r2SCAN gives Cu2Se2Tl [I4/mmm] a reflectance (450 nm) of 30 %, a reflectance (550 nm) of 32 %, a reflectance (633 nm) of 28 % and a reflectance (650 nm) of 27 %.